DFT results

crystal	symmetry	functional	atomic volume [Å³/atom]
Ag₂Sb₂O₇	#12	DFT-r2SCAN	15